Computed values

r²SCAN shifted to the HSE06 gap run on Sc3YSe6 (space group P2_1/m, monoclinic) finished: calculated onset–gap separation (E_onset − E_gap) = 0.54 eV, optical absorption edge at 10 μm⁻¹ (direct transitions only) = 2.63 eV, direct absorption coefficient at 589 nm = 3.7 per μm, ideal solar conversion efficiency of a 0.5 micron thick PV cell without phonon-assisted absorption = 21.2 %
r²SCAN+U+rVV10 shifted to the HSE06 gap run on NiIBr (space group P6_3mc, hexagonal) finished: calculated onset–gap separation (E_onset − E_gap) = 0.60 eV, optical absorption edge at 10 μm⁻¹ (direct transitions only) = 3.22 eV, direct absorption coefficient at 589 nm = 0.00 per μm, ideal solar conversion efficiency of a 0.5 micron thick PV cell without phonon-assisted absorption = 5.3 %
r²SCAN shifted to the HSE06 gap run on IrRb2Cl2F4 (space group C2/m, monoclinic) finished: calculated onset–gap separation (E_onset − E_gap) = 0.06 eV, optical absorption edge at 10 μm⁻¹ (direct transitions only) = 5.63 eV, direct absorption coefficient at 589 nm = 0.00 per μm, ideal solar conversion efficiency of a 0.5 micron thick PV cell without phonon-assisted absorption = 5.9 %
r²SCAN+rVV10 shifted to the HSE06 gap run on Bi2Mg2Eu (space group P-3m1, trigonal) finished: calculated onset–gap separation (E_onset − E_gap) = 0.06 eV, optical absorption edge at 10 μm⁻¹ (direct transitions only) = 1.78 eV, direct absorption coefficient at 589 nm = 8.9 per μm, ideal solar conversion efficiency of a 0.5 micron thick PV cell without phonon-assisted absorption = 29.4 %
r²SCAN+rVV10 shifted to the HSE06 gap run on TiK2I4Cl2 (space group C2/m, monoclinic) finished: calculated onset–gap separation (E_onset − E_gap) = 0.27 eV, optical absorption edge at 10 μm⁻¹ (direct transitions only) = 2.17 eV, direct absorption coefficient at 589 nm = 3.1 per μm, ideal solar conversion efficiency of a 0.5 micron thick PV cell without phonon-assisted absorption = 21.1 %
r²SCAN+rVV10 shifted to the HSE06 gap run on OsPr3I3 (space group P2_1/m, monoclinic) (remark: 4f levels left out) finished: calculated onset–gap separation (E_onset − E_gap) = 0.05 eV, optical absorption edge at 10 μm⁻¹ (direct transitions only) = 0.54 eV, direct absorption coefficient at 589 nm = 19 per μm, ideal solar conversion efficiency of a 0.5 micron thick PV cell without phonon-assisted absorption = 9.8 %
r²SCAN+rVV10 shifted to the HSE06 gap run on PtSBr2 (space group P-1) finished: calculated onset–gap separation (E_onset − E_gap) = 0.08 eV, optical absorption edge at 10 μm⁻¹ (direct transitions only) = 2.80 eV, direct absorption coefficient at 589 nm = 0.00 per μm, ideal solar conversion efficiency of a 0.5 micron thick PV cell without phonon-assisted absorption = 14.0 %
r²SCAN+rVV10 shifted to the HSE06 gap run on AgLaBaTe3 (space group P2_1/m, monoclinic) finished: calculated onset–gap separation (E_onset − E_gap) = 0.81 eV, optical absorption edge at 10 μm⁻¹ (direct transitions only) = 2.74 eV, direct absorption coefficient at 589 nm = 0.88 per μm, ideal solar conversion efficiency of a 0.5 micron thick PV cell without phonon-assisted absorption = 14.2 %
r²SCAN+rVV10 shifted to the HSE06 gap run on NiS6F2 (space group C2/m, monoclinic) finished: calculated onset–gap separation (E_onset − E_gap) = 0.29 eV, optical absorption edge at 10 μm⁻¹ (direct transitions only) = 3.60 eV, direct absorption coefficient at 589 nm = 0.00 per μm, ideal solar conversion efficiency of a 0.5 micron thick PV cell without phonon-assisted absorption = 7.6 %
r²SCAN+rVV10 shifted to the HSE06 gap run on UGd3O4Br4 (space group Amm2, orthorhombic) finished: calculated onset–gap separation (E_onset − E_gap) = 0.18 eV, optical absorption edge at 10 μm⁻¹ (direct transitions only) = 2.46 eV, direct absorption coefficient at 589 nm = 0.00 per μm, ideal solar conversion efficiency of a 0.5 micron thick PV cell without phonon-assisted absorption = 13.2 %
r²SCAN shifted to the HSE06 gap with spin–orbit coupling run on Pb3In2Cl8 (space group C2/m) finished: calculated onset–gap separation (E_onset − E_gap) = 0.06 eV, optical absorption edge at 10 μm⁻¹ (direct transitions only) = 3.21 eV, direct absorption coefficient at 589 nm = 0.00 per μm, ideal solar conversion efficiency of a 0.5 micron thick PV cell without phonon-assisted absorption = 11.6 %
r²SCAN+rVV10 shifted to the HSE06 gap run on BiTbTl2Se4 (space group P2/m, monoclinic) (remark: 4f levels left out) finished: calculated onset–gap separation (E_onset − E_gap) = 0.84 eV, optical absorption edge at 10 μm⁻¹ (direct transitions only) = 2.35 eV, direct absorption coefficient at 589 nm = 6.6 per μm, ideal solar conversion efficiency of a 0.5 micron thick PV cell without phonon-assisted absorption = 12.3 %
r²SCAN+U shifted to the HSE06 gap run on VTi2O5 (space group C2/c, monoclinic) finished: calculated onset–gap separation (E_onset − E_gap) = 0.11 eV, optical absorption edge at 10 μm⁻¹ (direct transitions only) = 1.44 eV, direct absorption coefficient at 589 nm = 29 per μm, ideal solar conversion efficiency of a 0.5 micron thick PV cell without phonon-assisted absorption = 29.0 %
r²SCAN+U+rVV10 shifted to the HSE06 gap run on NiMn3O8 (space group R-3m) finished: calculated onset–gap separation (E_onset − E_gap) = 0.17 eV, optical absorption edge at 10 μm⁻¹ (direct transitions only) = 3.19 eV, direct absorption coefficient at 589 nm = 0.00 per μm, ideal solar conversion efficiency of a 0.5 micron thick PV cell without phonon-assisted absorption = 8.1 %
r²SCAN+rVV10 shifted to the HSE06 gap run on ZrInNaBr6 (space group P-31c, trigonal) finished: calculated onset–gap separation (E_onset − E_gap) = 0.35 eV, optical absorption edge at 10 μm⁻¹ (direct transitions only) = 2.72 eV, direct absorption coefficient at 589 nm = 0.00 per μm, ideal solar conversion efficiency of a 0.5 micron thick PV cell without phonon-assisted absorption = 10.7 %
r²SCAN shifted to the HSE06 gap run on GdOS (space group Cmce, orthorhombic) finished: calculated onset–gap separation (E_onset − E_gap) = 0.96 eV, optical absorption edge at 10 μm⁻¹ (direct transitions only) = 4.43 eV, direct absorption coefficient at 589 nm = 0.00 per μm, ideal solar conversion efficiency of a 0.5 micron thick PV cell without phonon-assisted absorption = 1.8 %
r²SCAN shifted to the HSE06 gap run on Cu3DyS3 (space group R-3, rhombohedral) (remark: 4f levels left out) finished: calculated onset–gap separation (E_onset − E_gap) = 0.50 eV, optical absorption edge at 10 μm⁻¹ (direct transitions only) = 2.94 eV, direct absorption coefficient at 589 nm = 0.00 per μm, ideal solar conversion efficiency of a 0.5 micron thick PV cell without phonon-assisted absorption = 8.2 %
r²SCAN shifted to the HSE06 gap run on Cu3POSe3 (space group Cm, monoclinic) finished: calculated onset–gap separation (E_onset − E_gap) = 0.42 eV, optical absorption edge at 10 μm⁻¹ (direct transitions only) = 2.50 eV, direct absorption coefficient at 589 nm = 5.2 per μm, ideal solar conversion efficiency of a 0.5 micron thick PV cell without phonon-assisted absorption = 21.0 %
r²SCAN+rVV10 shifted to the HSE06 gap run on ZrK2GeS5 (space group Cmc2_1, orthorhombic) finished: calculated onset–gap separation (E_onset − E_gap) = 0.17 eV, optical absorption edge at 10 μm⁻¹ (direct transitions only) = 3.54 eV, direct absorption coefficient at 589 nm = 1.2 per μm, ideal solar conversion efficiency of a 0.5 micron thick PV cell without phonon-assisted absorption = 18.4 %
r²SCAN shifted to the HSE06 gap with spin–orbit coupling run on W2MoSe4S2 (space group P3m1) finished: calculated onset–gap separation (E_onset − E_gap) = 0.76 eV, optical absorption edge at 10 μm⁻¹ (direct transitions only) = 2.17 eV, direct absorption coefficient at 589 nm = 7.9 per μm, ideal solar conversion efficiency of a 0.5 micron thick PV cell without phonon-assisted absorption = 13.6 %
r²SCAN shifted to the HSE06 gap run on FeGeSe (space group P2_1/c, monoclinic) finished: calculated onset–gap separation (E_onset − E_gap) = 0.17 eV, optical absorption edge at 10 μm⁻¹ (direct transitions only) = 1.85 eV, direct absorption coefficient at 589 nm = 19 per μm, ideal solar conversion efficiency of a 0.5 micron thick PV cell without phonon-assisted absorption = 27.0 %
r²SCAN+rVV10 shifted to the HSE06 gap run on AlPSe (space group P2_1/m, monoclinic) finished: calculated onset–gap separation (E_onset − E_gap) = 1.17 eV, optical absorption edge at 10 μm⁻¹ (direct transitions only) = 3.99 eV, direct absorption coefficient at 589 nm = 0.53 per μm, ideal solar conversion efficiency of a 0.5 micron thick PV cell without phonon-assisted absorption = 11.1 %
r²SCAN+rVV10 shifted to the HSE06 gap run on AlInMnTe4 (space group I-4, tetragonal) finished: calculated onset–gap separation (E_onset − E_gap) = 0.28 eV, optical absorption edge at 10 μm⁻¹ (direct transitions only) = 2.71 eV, direct absorption coefficient at 589 nm = 0.00 per μm, ideal solar conversion efficiency of a 0.5 micron thick PV cell without phonon-assisted absorption = 15.6 %
r²SCAN+U shifted to the HSE06 gap run on TaWO4 (space group Cmmm) finished: calculated onset–gap separation (E_onset − E_gap) = 1.53 eV, optical absorption edge at 10 μm⁻¹ (direct transitions only) = 2.28 eV, direct absorption coefficient at 589 nm = 1.5 per μm, ideal solar conversion efficiency of a 0.5 micron thick PV cell without phonon-assisted absorption = 5.1 %
r²SCAN shifted to the HSE06 gap run on WScBiO6 (space group P-31c, trigonal) finished: calculated onset–gap separation (E_onset − E_gap) = 0.71 eV, optical absorption edge at 10 μm⁻¹ (direct transitions only) = 3.76 eV, direct absorption coefficient at 589 nm = 0.00 per μm, ideal solar conversion efficiency of a 0.5 micron thick PV cell without phonon-assisted absorption = 2.0 %
r²SCAN+rVV10 shifted to the HSE06 gap run on C15H10Cl2O2 (space group P-1, triclinic) finished: calculated onset–gap separation (E_onset − E_gap) = 0.10 eV, optical absorption edge at 10 μm⁻¹ (direct transitions only) = 2.77 eV, direct absorption coefficient at 589 nm = 0.00 per μm, ideal solar conversion efficiency of a 0.5 micron thick PV cell without phonon-assisted absorption = 10.8 %
r²SCAN+rVV10 shifted to the HSE06 gap run on SnCa2Se4 (space group Cmmm, orthorhombic) finished: calculated onset–gap separation (E_onset − E_gap) = 0.22 eV, optical absorption edge at 10 μm⁻¹ (direct transitions only) = 2.68 eV, direct absorption coefficient at 589 nm = 4.2 per μm, ideal solar conversion efficiency of a 0.5 micron thick PV cell without phonon-assisted absorption = 27.3 %
r²SCAN shifted to the HSE06 gap with spin–orbit coupling run on BiLi2RbI6 (space group R-3, rhombohedral) finished: calculated onset–gap separation (E_onset − E_gap) = 0.10 eV, optical absorption edge at 10 μm⁻¹ (direct transitions only) = 2.67 eV, direct absorption coefficient at 589 nm = 0.00 per μm, ideal solar conversion efficiency of a 0.5 micron thick PV cell without phonon-assisted absorption = 9.3 %
r²SCAN shifted to the HSE06 gap run on SnMg3SrN4 (space group Cm, monoclinic) finished: calculated onset–gap separation (E_onset − E_gap) = 0.16 eV, optical absorption edge at 10 μm⁻¹ (direct transitions only) = 3.10 eV, direct absorption coefficient at 589 nm = 0.44 per μm, ideal solar conversion efficiency of a 0.5 micron thick PV cell without phonon-assisted absorption = 17.9 %
r²SCAN+rVV10 shifted to the HSE06 gap run on C12H10Br2N2Zn (space group P-1, triclinic) finished: calculated onset–gap separation (E_onset − E_gap) = 0.13 eV, optical absorption edge at 10 μm⁻¹ (direct transitions only) = 3.05 eV, direct absorption coefficient at 589 nm = 0.00 per μm, ideal solar conversion efficiency of a 0.5 micron thick PV cell without phonon-assisted absorption = 4.6 %
r²SCAN+U shifted to the HSE06 gap run on Cs2SrV3F12 (space group C2/m) finished: calculated onset–gap separation (E_onset − E_gap) = 0.00 eV, optical absorption edge at 10 μm⁻¹ (direct transitions only) = 1.07 eV, direct absorption coefficient at 589 nm = 0.00 per μm, ideal solar conversion efficiency of a 0.5 micron thick PV cell without phonon-assisted absorption = 13.6 %
r²SCAN+U shifted to the HSE06 gap run on CoK2O3 (space group Cmcm, orthorhombic) finished: calculated onset–gap separation (E_onset − E_gap) = 0.30 eV, optical absorption edge at 10 μm⁻¹ (direct transitions only) = 2.84 eV, direct absorption coefficient at 589 nm = 0.00 per μm, ideal solar conversion efficiency of a 0.5 micron thick PV cell without phonon-assisted absorption = 10.4 %